## Zn2Cu3Sr (Cmcm, No. 63)
r2SCAN meta-GGA results
interband ε2 at 3 eV: 5.6
interband ε2 at 5 eV: 4.0

## Ba7Bi2AsO2 (I4/mmm)
r²SCAN+rVV10 results
interband ε2 at 0.5 eV: 9.3
interband ε2 at 0.75 eV: 4.2
interband ε2 at 1 eV: 3.0
interband ε2 at 1.25 eV: 1.8
interband ε2 at 1.5 eV: 1.2
interband ε2 at 2 eV: 4.6

## Y3AsP2 (P-3m1, No. 164)
r2SCAN meta-GGA results
interband ε2 at 0.5 eV: 0.57
interband ε2 at 0.75 eV: 0.60
interband ε2 at 1 eV: 7.1
interband ε2 at 1.25 eV: 10
interband ε2 at 1.5 eV: 12
interband ε2 at 2 eV: 9.6

## Ag3TeS (R-3, No. 148)
r2SCAN meta-GGA results
interband ε2 at 3 eV: 10
interband ε2 at 5 eV: 7.6

## Y3Ni4Si4 (Immm)
r2SCAN meta-GGA results
interband ε2 at 3 eV: 6.8
interband ε2 at 5 eV: 8.5

## YRh2GeSi (I4mm)
r2SCAN meta-GGA results
interband ε2 at 3 eV: 11
interband ε2 at 5 eV: 7.3

## WNi4 (I4/m)
r2SCAN meta-GGA results
interband ε2 at 0.5 eV: 80
interband ε2 at 0.75 eV: 46
interband ε2 at 1 eV: 29
interband ε2 at 1.25 eV: 42
interband ε2 at 1.5 eV: 40
interband ε2 at 2 eV: 36

## Nb11Ti (Cmmm, No. 65)
r2SCAN meta-GGA results
interband ε2 at 0.5 eV: 99
interband ε2 at 0.75 eV: 28
interband ε2 at 1 eV: 18
interband ε2 at 1.25 eV: 16
interband ε2 at 1.5 eV: 15
interband ε2 at 2 eV: 16

## Al2Zn9Sc3 (Immm, No. 71)
r2SCAN meta-GGA results
interband ε2 at 0.5 eV: 71
interband ε2 at 0.75 eV: 61
interband ε2 at 1 eV: 42
interband ε2 at 1.25 eV: 30
interband ε2 at 1.5 eV: 25
interband ε2 at 2 eV: 19

## Y6Si2TeS3 (C2/m, No. 12)
r2SCAN meta-GGA results
interband ε2 at 0.5 eV: 3.7
interband ε2 at 0.75 eV: 10
interband ε2 at 1 eV: 8.5
interband ε2 at 1.25 eV: 9.3
interband ε2 at 1.5 eV: 9.2
interband ε2 at 2 eV: 8.3

## Y3Pt2Ga7 (Cmmm)
r2SCAN meta-GGA results
interband ε2 at 0.5 eV: 49
interband ε2 at 0.75 eV: 34
interband ε2 at 1 eV: 39
interband ε2 at 1.25 eV: 34
interband ε2 at 1.5 eV: 32
interband ε2 at 2 eV: 20

## Sr2NiZn2 (C2/m)
r2SCAN meta-GGA results
interband ε2 at 0.5 eV: 84
interband ε2 at 0.75 eV: 44
interband ε2 at 1 eV: 26
interband ε2 at 1.25 eV: 18
interband ε2 at 1.5 eV: 17
interband ε2 at 2 eV: 13

## LaBaSe2 (R-3m, No. 166)
r²SCAN+rVV10 results
interband ε2 at 3 eV: 0.34
interband ε2 at 5 eV: 6.6

## Au2Ag2ZrMg2Sc (P-4m2, No. 115)
r2SCAN meta-GGA results
interband ε2 at 3 eV: 7.9
interband ε2 at 5 eV: 8.0

## Ir3Sc3Ge2Si (P-62m, No. 189)
r2SCAN meta-GGA results
interband ε2 at 3 eV: 16
interband ε2 at 5 eV: 11

## Hf5S8 (R-3m, No. 166)
r2SCAN meta-GGA results
interband ε2 at 0.5 eV: 10
interband ε2 at 0.75 eV: 5.3
interband ε2 at 1 eV: 13
interband ε2 at 1.25 eV: 13
interband ε2 at 1.5 eV: 9.0
interband ε2 at 2 eV: 3.1

## CuZnSe2 (Pmn21)
r2SCAN meta-GGA results
interband ε2 at 3 eV: 0.96
interband ε2 at 5 eV: 4.9

## Pt9TaY2 (P4/mmm, No. 123)
r2SCAN meta-GGA results
interband ε2 at 3 eV: 23
interband ε2 at 5 eV: 10

## Co4GaAl3 (Pmmm)
r2SCAN meta-GGA results
interband ε2 at 0.5 eV: 24
interband ε2 at 0.75 eV: 22
interband ε2 at 1 eV: 22
interband ε2 at 1.25 eV: 21
interband ε2 at 1.5 eV: 19
interband ε2 at 2 eV: 20

## AuCu3Pd2 (Cmmm, No. 65)
r2SCAN meta-GGA results
interband ε2 at 0.5 eV: 58
interband ε2 at 0.75 eV: 21
interband ε2 at 1 eV: 22
interband ε2 at 1.25 eV: 24
interband ε2 at 1.5 eV: 26
interband ε2 at 2 eV: 17

## InPt9La2 (Cmmm, No. 65)
r2SCAN meta-GGA results
interband ε2 at 3 eV: 13
interband ε2 at 5 eV: 6.8

## BaIrAgGe (P4/nmm)
r2SCAN meta-GGA results
interband ε2 at 3 eV: 7.1
interband ε2 at 5 eV: 5.3

## SnAgY (P63mc, No. 186)
r2SCAN meta-GGA results
interband ε2 at 0.5 eV: 3.3
interband ε2 at 0.75 eV: 6.4
interband ε2 at 1 eV: 17
interband ε2 at 1.25 eV: 14
interband ε2 at 1.5 eV: 14
interband ε2 at 2 eV: 34

## Ga4AuPd3Y2 (P-4m2, No. 115)
r2SCAN meta-GGA results
interband ε2 at 3 eV: 5.6
interband ε2 at 5 eV: 6.8

## Al2Pt4TiTh (R-3m, No. 166)
r2SCAN meta-GGA results
interband ε2 at 0.5 eV: 65
interband ε2 at 0.75 eV: 77
interband ε2 at 1 eV: 60
interband ε2 at 1.25 eV: 33
interband ε2 at 1.5 eV: 28
interband ε2 at 2 eV: 21

## Yb2Cs2SbP (P4mm, No. 99)
r²SCAN+rVV10 results
interband ε2 at 0.5 eV: 2.7
interband ε2 at 0.75 eV: 5.5
interband ε2 at 1 eV: 7.6
interband ε2 at 1.25 eV: 3.2
interband ε2 at 1.5 eV: 2.6
interband ε2 at 2 eV: 1.3

## Sn2Ga3PtCa3 (P-62m, No. 189)
r2SCAN meta-GGA results
interband ε2 at 0.5 eV: 18
interband ε2 at 0.75 eV: 17
interband ε2 at 1 eV: 21
interband ε2 at 1.25 eV: 34
interband ε2 at 1.5 eV: 40
interband ε2 at 2 eV: 24

## La2Ni4CuB4 (C2/m)
r2SCAN meta-GGA results
interband ε2 at 3 eV: 15
interband ε2 at 5 eV: 7.5

## ZrYP2 (P4/mmm, No. 123)
r2SCAN meta-GGA results
interband ε2 at 0.5 eV: 7.4
interband ε2 at 0.75 eV: 4.0
interband ε2 at 1 eV: 5.4
interband ε2 at 1.25 eV: 6.9
interband ε2 at 1.5 eV: 7.4
interband ε2 at 2 eV: 7.4

## Mg4RhAu (C2/m)
r2SCAN meta-GGA results
interband ε2 at 0.5 eV: 57
interband ε2 at 0.75 eV: 44
interband ε2 at 1 eV: 35
interband ε2 at 1.25 eV: 23
interband ε2 at 1.5 eV: 15
interband ε2 at 2 eV: 14

## Ga4Cu4Ba (I4/m, No. 87)
r2SCAN meta-GGA results
interband ε2 at 0.5 eV: 56
interband ε2 at 0.75 eV: 53
interband ε2 at 1 eV: 43
interband ε2 at 1.25 eV: 40
interband ε2 at 1.5 eV: 37
interband ε2 at 2 eV: 29

## Ni9MnCr2 (P4/mmm, No. 123)
r2SCAN meta-GGA results
interband ε2 at 0.5 eV: 84
interband ε2 at 0.75 eV: 61
interband ε2 at 1 eV: 43
interband ε2 at 1.25 eV: 38
interband ε2 at 1.5 eV: 24
interband ε2 at 2 eV: 32